Computed values

We ran DFT (PBE) on PtNi3GeSi3 (space group Pm, no. 6) (at 3 GPa) and found that its volume per atom is 13.2 Å3/atom.
We ran DFT (PBE) on PdNiGeSi (space group P4mm, no. 99) (-0.8% biaxial strain in the (100) plane) and found that its volume per atom is 14.1 Å3/atom.